Simulation summary

HgO2Zn (R-3m) was studied in hybrid DFT (HSE06), where its calculated minimum direct energy gap equals 2.31 eV.
Nd2CdTe4 (Fd-3m) was studied in DFT (r2SCAN) (remark: 4f levels left out), where its calculated minimum direct energy gap equals 0.24 eV and its calculated band gap including spin-orbit coupling equals 0.00 eV.
Within hybrid DFT (HSE06), Lu3Al5O12 (Ia-3d) is found to have a calculated minimum direct energy gap of 6.63 eV. As measured, it has an optical gap of 7.5 eV (garnet, Ce3+-activated phosphor host).
O3TaTl (P4mm) was studied in hybrid DFT (HSE06), where its calculated minimum direct energy gap equals 1.78 eV.